{"formula": "FeZr2Hf", "sg": "C2/m, No. 12", "xc": "DFT-r2SCAN", "DOS(EF) [per eV per atom]": 0.89}
{"formula": "La4O3N", "sg": "Pm-3m, No. 221", "xc": "DFT-r2SCAN", "DOS(EF) [per eV per atom]": 0.37}
{"formula": "Hf2ZnGa3", "sg": "Cmmm", "xc": "DFT-r2SCAN", "DOS(EF) [per eV per atom]": 0.35}
{"formula": "Y3Au4Al7", "sg": "C2/m", "xc": "DFT-r2SCAN", "DOS(EF) [per eV per atom]": 0.28}
{"formula": "Bi2Ge3Te6", "sg": "R3m, No. 160", "xc": "r2SCAN+rVV10", "DOS(EF) [per eV per atom]": 0.095}
{"formula": "In2AgMg4", "sg": "Cmmm, No. 65", "xc": "DFT-r2SCAN", "DOS(EF) [per eV per atom]": 0.31}
{"formula": "MoPt2-type CrNi2", "sg": "Immm", "xc": "DFT-r2SCAN", "DOS(EF) [per eV per atom]": 0.92}
{"formula": "Pd7Sr2", "sg": "R-3m, No. 166", "xc": "DFT-r2SCAN", "DOS(EF) [per eV per atom]": 0.78}